gaseous MoCl5(py), name: pentachloro(pyridine)molybdenum by ωB97X-D3(BJ) → largest ∠Cl–Mo–N 180 deg
H-passivated Si(100)-2×1 surface made up of H–Si–Si–H dimers, band of the bend of SiH bonded to three Si (6 modes per cell) at the reacting site after the step Si-H* + SiCl4 → Si-SiCl3* + HCl, 1.2 nm² cell by PBEsol (remark: not checked against measurements; the product may have lower forms) → absolute IR intensity A per cell (E-field perpendicular to the surface) 0.8 km/mol